Calculated properties

* cesium copper gallium chloride (Cs2CuGaCl6) (Fm-3m, cubic), (211) slab: r2SCAN (remark: perhaps lowered by a distortion) surface energy γ 0.11 J/m²
* L12 TiCo3: r2SCAN calculated VBM–CBM gap 0.00 eV
* silver tungsten oxide (Ag10W3O14) (P2, monoclinic): r2SCAN compression modulus 80 GPa
* Ag3Sn5Bi2 (P3m1): r²SCAN+rVV10 formation energy 0.02 eV per atom
* Mn2Al13 intermetallic (P-1, triclinic): r²SCAN+DMFT at 600 K with a fixed double counting magnetic-ion PDOS normalized to the total DOS at the poorer DMFT gap edge (0 when the gap is absent or determined by a wide band) 0.00 %, average long-lived magnetic moment of the Mn atoms from DMFT 0.36 μB
* calcium zirconium oxide (Ca2ZrO3) (P6_3/mmc, hexagonal): r²SCAN+rVV10 magnetic moment 0.00 μB per atom
* dimanganese nitride (P4_2/mnm, tetragonal): r2SCAN magnetic moment 0.00 μB per atom
* Pt2O3 (Cm): r2SCAN magnetic moment 0.00 μB per atom
* D019 Fe3Sn (P63/mmc), double counting: fixed, bands: pbesol, kelvin: 600: PBEsol+DMFT at 600 K with a fixed double counting, paramagnetic paramagnetic DMFT band gap 0.0 eV, m*/m_DFT from DMFT 5.05, γ per formula unit (DMFT) 180.0 mJ/(mol K²), max. long-lived local moment mz (DMFT, PM phase) 1.87 μB, maximum root-mean-square z component of the instantaneous local moment in DMFT 2.37 μB
* zinc aluminum tantalum sulfide (ZnAl2TaS6) (P2/c, monoclinic): r²SCAN+rVV10 magnetic moment 0.00 μB per atom
* CsRbPbSn intermetallic (C2/c, monoclinic): r²SCAN+rVV10 cell volume per atom 45.9 Å3/atom
* strontium vanadium antimonide (Sr5VSb4) (Cmc2_1, orthorhombic): r2SCAN cell volume per atom 38.1 Å3/atom
* AuGaSiF6 (P1): r2SCAN cell volume per atom 15.7 Å3/atom
* cesium rubidium arsenide (CsRb2As) (Fm-3m, cubic): r2SCAN density 4.02 g/cm3, energy relative to competing phases 12 meV per atom, cohesive energy 1.66 eV per atom
* BeAl2TeSe3 (P1): HSE06 calculated VBM–CBM gap 2.68 eV
* titanium aluminum nitride (Ti4Al2N) (P-3m1, trigonal): SCAN (remark: the magnetic order is undecided) maximum atomic magnetic moment μ_max 0.09 μB, spontaneous magnetization 0.04 T, abs(P(EF)) 13 %, energy change from FM to the most stable non-FM ordering -2 meV per magnetic atom